Q: What does r2SCAN give for an In atom (bonded to 5 O; 2.65 Å from the defect) at interstitial H (charge -1; as a hydroxyl; nearest metals Zn at 2.2 Å, In at 2.4 Å, In at 2.5 Å, In at 2.7 Å and In at 3.1 Å) in amorphous oxide of In and Zn in the atomic ratio 5:1 (remark: not checked against measurements; a learned potential made the glass; the structure isn't a minimum in HSE06; it may ionize in a larger cell; metals trap two of the electrons, and in HSE06 such forms are almost never as stable as charge +1; includes a lasting rearrangement of the glass; without the cell's charged background, about 0.2 eV higher per unit of positive charge; with the core hole its sign may differ)?
A: The initial-state In 1s binding energy relative to the average for indium in the defect-free film is 0.39 eV and the initial-state chemical shift of the In 1s XPS binding energy from the same atom's defect-free value is 0.53 eV.